First-principles data

| Compound | Case | Theory | Result |
|---|---|---|---|
| product complex of the gas-phase ligand exchange RuF5 + SiH3N(CH3)2 → Ru(N(CH3)2)F4 + SiH3F | 2S + 1 = 4 | ωB97X-D3(BJ) | entropy minus the summed entropies of the isolated reactants, all at 1 bar and 298 K -153.9 J/(mol K); internuclear distance R(F–Si) of the additional bond between the two reactant fragments 2.56 angstrom; Mayer bond order of the additional F–Si bond between the two reactants 0.12; Hirshfeld charge of the first reactant fragment -0.45 e; net unpaired spin population on the atoms from the first reactant 2.14 |
| gas-phase product complex Hf(N(CH₃)₂)3(SiH₃)·SiH₃N(CH₃)₂ from the silylation Hf(N(CH₃)₂)4 + Si₂H₆ | 2S+1 = 1 | ωB97X-D3(BJ) | entropy minus the summed entropies of the isolated reactants, all at 1 bar and 298 K -189.0 J/(mol K); Hirshfeld charge of the first reactant fragment 0.14 e |
| an intermediate of the gas-phase silylation ZrF4 + SiHCl3 → Zr(SiCl3)F3 + HF | singlet, whose only reacting bonds are the old Zr-F and the new H-F | ωB97X-D3(BJ) | entropy minus the summed entropies of the isolated reactants, all at 1 bar and 298 K -144.2 J/(mol K); internuclear distance R(Zr–Cl) of the additional bond between the two reactant fragments 2.66 angstrom; Mayer bond order of the additional Zr–Cl bond between the two reactants 0.45; Hirshfeld charge of the first reactant fragment -0.11 e |
| product complex of the gas-phase abstraction Rh(C2H4)2(acac) + O → Rh(CH3C(O)CHC(CH2)O)(C2H4)2 + OH | triplet; acac: acetylacetonate | ωB97X-D3(BJ) | entropy minus the summed entropies of the isolated reactants, all at 1 bar and 298 K -116.2 J/(mol K); internuclear distance R(Rh–O) of the additional bond between the two reactant fragments 2.10 angstrom; Mayer bond order of the additional Rh–O bond between the two reactants 0.85; Hirshfeld charge of the first reactant fragment 0.44 e; net unpaired spin population on the atoms from the first reactant 1.75 |
| the reactant complex of the gas-phase insertion Mo((CH3)3CN)2Cl2 + SiCl2 → Mo((CH3)3CN)2(SiCl3)Cl | singlet | ωB97X-D3(BJ) | entropy minus the summed entropies of the isolated reactants, all at 1 bar and 298 K -181.9 J/(mol K); internuclear distance R(Mo–Cl) of the additional bond between the two reactant fragments 2.62 angstrom; Mayer bond order of the additional Mo–Cl bond between the two reactants 0.46; Hirshfeld charge of the first reactant fragment 0.12 e |
| entrance-channel complex of the gas-phase Ta(CH₃)₃Cl₂ + HI → Ta(CH₃)₃ClI + HCl protolysis | 2S+1 = 1 | ωB97X-D3(BJ) | entropy minus the summed entropies of the isolated reactants, all at 1 bar and 298 K -107.9 J/(mol K); Hirshfeld charge of the first reactant fragment -0.04 e |
| product complex of the gas-phase ligand exchange Rh(hfac)(CO)2 + SiH2Cl2 → RhCl(CO)2 + SiH2ClOC(CF3)(CHC(CF3)(O)) | singlet; hfac: hexafluoroacetylacetonate | ωB97X-D3(BJ) | entropy minus the summed entropies of the isolated reactants, all at 1 bar and 298 K -175.4 J/(mol K); internuclear distance R(Rh–Cl) of the additional bond between the two reactant fragments 2.39 angstrom; Mayer bond order of the additional Rh–Cl bond between the two reactants 0.48; Hirshfeld charge of the first reactant fragment 0.20 e |
| the reactant complex of the gas-phase ligand exchange NbH3Cp2 + AlCl3 → NbH2Cp2Cl + AlHCl2 | singlet | ωB97X-D3(BJ) | entropy minus the summed entropies of the isolated reactants, all at 1 bar and 298 K -170.8 J/(mol K); internuclear distance R(Nb–Al) of the additional bond between the two reactant fragments 3.22 angstrom; Mayer bond order of the additional Nb–Al bond between the two reactants 0.30; Hirshfeld charge of the first reactant fragment 0.37 e |
| pre-reaction complex for the gas-phase abstraction reaction IrCl₃ + SiCl₃ → IrCl₂ + SiCl₄ | 2S + 1 = 4 | ωB97X-D3(BJ) | entropy minus the summed entropies of the isolated reactants, all at 1 bar and 298 K -172.2 J/(mol K); internuclear distance R(Ir–Si) of the additional bond between the two reactant fragments 2.33 angstrom; Mayer bond order of the additional Ir–Si bond between the two reactants 0.90; Hirshfeld charge of the first reactant fragment -0.09 e; net unpaired spin population on the atoms from the first reactant 3.01 |
| reactant complex of the gas-phase ligand exchange PtH2(MeCp)(CH3) + BH3 → PtH3(MeCp) + BH2CH3 | 2S+1 = 1 | ωB97X-D3(BJ) | entropy minus the summed entropies of the isolated reactants, all at 1 bar and 298 K -143.0 J/(mol K); internuclear distance R(Pt–B) of the additional bond between the two reactant fragments 2.57 angstrom; Mayer bond order of the additional Pt–B bond between the two reactants 0.24; internuclear distance R(H–B) of the additional bond between the two reactant fragments 1.50 angstrom; Mayer bond order of the additional H–B bond between the two reactants 0.29; Hirshfeld charge of the first reactant fragment 0.35 e |
| intermediate in the gas-phase formation of WO(CH₃)₃F and Al(CH₃)₂F from WO(CH₃)₂F₂ and Al(CH₃)₃ via ligand exchange | S = 0, new bonds formed and old bonds not yet broken | ωB97X-D3(BJ) (ωB97X-V for some structures) | entropy minus the summed entropies of the isolated reactants, all at 1 bar and 298 K -196.5 J/(mol K) |
| complex of RuH₂(CO)₃ with SiH₃Cl formed when RuHCl(CO)₃ and SiH₄ exchange ligands in the gas phase | 2S+1 = 1 | ωB97X-D3(BJ) | entropy minus the summed entropies of the isolated reactants, all at 1 bar and 298 K -154.1 J/(mol K); internuclear distance R(Ru–Si) of the additional bond between the two reactant fragments 2.48 angstrom; Mayer bond order of the additional Ru–Si bond between the two reactants 0.62; internuclear distance R(Ru–H) of the additional bond between the two reactant fragments 1.71 angstrom; Mayer bond order of the additional Ru–H bond between the two reactants 0.44; Hirshfeld charge of the first reactant fragment 0.02 e |